Computed values

compound	symmetry	functional	remark	result
6R-calcium digermanide	-	r2SCAN + spin-orbit coupling	The undoped crystal's own electrons and holes change the coefficient by 10 μV/K or more up to 10²⁰ per cm³ at 300 K, up to 10²⁰ at 600 K and up to 10²⁰ at 900 K, and the second set's often at heavier doping and lower temperature too. Those values, of which some even have their sign reversed, hang on the overlap, and on giving electrons and holes the same relaxation time. r2SCAN can close a real gap. HSE06 gives these bands no gap	number density of carriers of each sign without doping at 300 K 2.4e+20 cm^-3; number density of carriers of each sign without doping at 600 K 2.6e+20 cm^-3; number density of carriers of each sign without doping at 900 K 3.1e+20 cm^-3
Ag3Sn	Imm2	r²SCAN	-	plasma energy ħω_p 7.2 eV; root mean square electron velocity on the Fermi surface 1.18 ×10⁶ m/s; spin-summed Fermi-level DOS 0.27 per eV per atom; λe-ph 0.40; transport e-ph coupling strength (λtr) 0.41; energy below which phonons contribute 50% of the transport coupling constant λtr 8.3 meV